Calculated properties

Compound & Space group & Case & Theory & Remark & Activation energy for net-transport (non-tracer) diffusion of Pd along the c axis at 300 °C [eV] & log₁₀ of the c-axis Pd diffusivity for net mass transport (not the tracer diffusivity) in cm²/s at 100 °C & log₁₀ of the c-axis Pd diffusivity for net mass transport (not the tracer diffusivity) in cm²/s at 300 °C & log₁₀ of the c-axis Pd diffusivity for net mass transport (not the tracer diffusivity) in cm²/s at 400 °C \\
\hline
palladium monosilicide (PdSi) & Pnma, No. 62 & stoichiometric crystal & PBEsol + transition-state theory with r2SCAN vibrations & the same calculation in r2SCAN missed its lab check on diffusion in compounds; a lower path may exist & 2.60 & -37.0 & -24.7 & -21.3 \\
Al$_3$Pd$_2$ & P$\bar{3}$m1, No. 164 & 0.2 at.% excess Pd & PBEsol + transition-state theory with r2SCAN vibrations & the same calculation in r2SCAN missed its lab check on diffusion in compounds; a lower path may exist & 3.82 & -48.5 & -30.5 & -25.5 \\